Calculated properties

Formula  Space group  Method  Modulus of rigidity (G) [GPa]  Elastic modulus [GPa]
NaPt$_2$Te$_3$  P$\bar{3}$m1, No. 164  r²SCAN+rVV10  17  44
Y$_5$SbTe$_4$  I4/mmm, No. 139  r²SCAN+rVV10  28  74
ZrMoAl6  P4/mmm  r²SCAN  99  236
YCu$_6$In$_6$  Immm, No. 71  r²SCAN  54  138